First-principles data

1. PbO2 (space group Pnma): r2SCAN density of states within about 0.4 eV of the Fermi level 0.554 states/eV per atom
2. Cd1 Fe1 Ga5 (space group Ama2), using the FeAl5Cd cell parameters: PBEsol density of states within about 0.4 eV of the Fermi level 0.396 states/eV per atom
3. Hg1 Na1 (space group Cmcm): r2SCAN density of states within about 0.4 eV of the Fermi level 0.366 states/eV per atom
4. Au2 Co1 Pd3 Sn8 (space group Pm): AM05 density of states within about 0.4 eV of the Fermi level 0.425 states/eV per atom
5. Al2 Ge4 La2 Sr1 (space group P-1), ordered P-1 structure: PBEsol density of states within about 0.4 eV of the Fermi level 0.436 states/eV per atom, energy relative to the Cm order -4.591 meV/atom
6. Cr1 Pt1 (space group P4/mmm), ε = -3% along [001], all other strain components zero: PBEsol density of states within about 0.4 eV of the Fermi level 0.957 states/eV per atom, largest spin moment on one atom 1.703 μB, uniaxial stress, positive in tension -14.16 GPa; vs expt.: unstrained Cr1 Pt1 (CuAuI type, P4/mmm): ordered moment 2.24 μB (for Cr, 300 K, atomically ordered)
7. Cu3 Ni6 Pd1 Sn2 (space group P-3m1): SOGGA density of states within about 0.4 eV of the Fermi level 0.750 states/eV per atom
8. Sn2 Ta1 Te8 Zr1 (space group P2/m): r²SCAN+D3(BJ) density of states within about 0.4 eV of the Fermi level 0.403 states/eV per atom
9. Re1 S8 Ti1 V2 (space group Pmm2), Pmm2 site ordering, fraction of unlike pairs = 0%: rVV10 density of states within about 0.4 eV of the Fermi level 0.378 states/eV per atom, spin polarisation near the Fermi level -24.07 %, largest spin moment on one atom 0.831 μB, energy relative to the Pmm2 order with 57% unlike pairs 5.425 meV/atom
10. VMo2TaSe8 (space group P3m1), +0.75% uniaxial strain along [11-20]: r²SCAN+rVV10 density of states within about 0.4 eV of the Fermi level 0.200 states/eV per atom, spin polarisation near the Fermi level -8.46 %, largest spin moment on one atom 1.147 μB, energy relative to the unstrained cell 0.557 meV/atom, uniaxial stress, positive in tension 1.111 GPa
11. Ge2 Lu1 Ni2 (space group I4/mmm): PBEsol density of states within about 0.4 eV of the Fermi level 0.664 states/eV per atom
12. C2 Cr1 Mo2 N4 Nb3 (space group Cm): AM05 density of states within about 0.4 eV of the Fermi level 0.387 states/eV per atom
13. Co8 Ga4 Nb1 Ta3 (space group Pm-3m), spin-paired calculation: MS-B86bl density of states within about 0.4 eV of the Fermi level 1.065 states/eV per atom
14. In1 Sb1 Se4 (space group P-1): r2SCAN density of states within about 0.4 eV of the Fermi level 0.320 states/eV per atom
15. Ta2Pt2GeSi (space group Pmc21): LDA density of states within about 0.4 eV of the Fermi level 0.527 states/eV per atom
16. PrAg7O12 (space group Im-3), +1.5% uniaxial strain along [110]: MS-PBEl density of states within about 0.4 eV of the Fermi level 0.303 states/eV per atom
17. Br2 Ni1 O2 Sr2 (space group I4/mmm), ferromagnetic: OFR2 density of states within about 0.4 eV of the Fermi level 0.297 states/eV per atom, spin polarisation near the Fermi level -57.42 %, largest spin moment on one atom 0.911 μB
18. Al9 Mo4 Ni1 Ru2 (space group P4mm): vdW-DF-C09 density of states within about 0.4 eV of the Fermi level 0.529 states/eV per atom
19. Pt16ZrBi (space group C2/m): WC density of states within about 0.4 eV of the Fermi level 0.919 states/eV per atom
20. Ca1 Cu1 Mg5 Zn1 (space group C2): HSE12s density of states within about 0.4 eV of the Fermi level 0.396 states/eV per atom
21. Ba1 La1 O8 P2 (space group P-3m1), using the BaScP2O8 cell parameters: GAM density of states within about 0.4 eV of the Fermi level 0.749 states/eV per atom
22. Co1 Fe1 Zn2 Zr8 (space group I4/mmm): PBEsol density of states within about 0.4 eV of the Fermi level 0.872 states/eV per atom, spin polarisation near the Fermi level -8.44 %, shear modulus (Hill average) 45.08 GPa, Young's modulus (Hill average) 119.9 GPa, elastic constant C11 170.9 GPa, elastic constant C12 97.99 GPa
23. SrCd2YTe4 (space group P2/m): HSE06 (remark: doubtful: the average over energy may be far from the value at the Fermi level itself, and can even change the other way) density of states within about 0.4 eV of the Fermi level 0.327 states/eV per atom
24. C3 Hf4 In1 (space group P6_3/mmc): PBEsol density of states within about 0.4 eV of the Fermi level 0.215 states/eV per atom
25. S3 V1 (space group P-1), [100]–[010] shear strain: +4.5%: rVV10 density of states within about 0.4 eV of the Fermi level 0.298 states/eV per atom, largest spin moment on one atom 0.930 μB, energy relative to the unstrained cell 3.304 meV/atom, shear stress 1.288 GPa
26. Fe1 Hf4 Zn3 (space group P4/mmm), ↑↓↑↓ spin stacking of (001) planes: r2SCAN density of states within about 0.4 eV of the Fermi level 0.481 states/eV per atom, largest spin moment on one atom 1.609 μB, energy relative to the ferromagnetic start 3.92 meV per Fe atom
27. Co2 Si2 U1 (space group Fmmm): LDA density of states within about 0.4 eV of the Fermi level 1.782 states/eV per atom, largest spin moment on one atom 1.135 μB
28. C2 Si1 Ta1 (space group P3m1), biaxially strained by +1.6% in the (0001) plane, cell otherwise fixed: PBEsol density of states within about 0.4 eV of the Fermi level 0.329 states/eV per atom, energy relative to the unstrained cell 9.282 meV/atom, mean in-plane stress, positive in tension 7.501 GPa
29. MnF3 (space group Pm-3m), spins alternating (111) planes: r2SCAN density of states within about 0.4 eV of the Fermi level 0.608 states/eV per atom, largest spin moment on one atom 3.307 μB; vs expt.: MnF3 (monoclinic, C2/c): ordered moment 4 μB (for Mn, neutron diffraction)
30. SnPt3Te8 (space group P-3m1), -1% biaxial strain in the (0001) plane: SG4 density of states within about 0.4 eV of the Fermi level 0.417 states/eV per atom
31. S7 Sn5 (space group P-3m1), biaxial ε_∥ = +1.6%, (0001) plane: LDA density of states within about 0.4 eV of the Fermi level 0.367 states/eV per atom, mean in-plane stress, positive in tension 1.081 GPa
32. Ca1 Cu2 O3 (space group Pmmn), +1.5% uniaxial deformation along [100]: LAK density of states within about 0.4 eV of the Fermi level 0.281 states/eV per atom